| formula | space group | case | method | remark | result |
|---|---|---|---|---|---|
| crystal of AlSb with zinc doping of 10^18.8 per cm³, thermally annealed at 400 °C following 800 °C growth at anion share 0.9 under hydrogen at 10^−1 bar | - | - | HSE (33% exact exchange) defect energies in mass action | in holes, at the solubility limit | log10 of the doping limit in cm⁻³ 20.13 |
| La2SnI2 | R-3m | - | vdW-DF3-opt2 | - | ρ_calc 5.50 g/cm³ |
| Ti₈C₅ | R-3m | - | r2SCAN | - | formation energy per atom -0.85 eV/atom |
| MgGa₂Se₄ (101) | I-42m | - | r2SCAN+rVV10 | - | semilocal IP 6.44 eV; depth of the conduction band minimum below the vacuum level in semilocal DFT 4.75 eV |
| Cd₂Zr₃Te₈ | R-3m | spin-unpolarized | r2SCAN+rVV10 | - | average volume per atom 32.8 A^3/atom |
| GaGe14VO32 | Cmmm | - | HSE06 | - | computed band-gap energy 2.52 eV |
| BiAsO4 | I41/a | - | HSE06 | - | computed band-gap energy 4.40 eV |
| Ga-doped Ge with a doping level of 10^19 cm⁻³ and a growth temperature of 700 °C | - | - | r2SCAN | an upper limit | base-10 logarithm of the compensating charge per cubic centimeter 12 |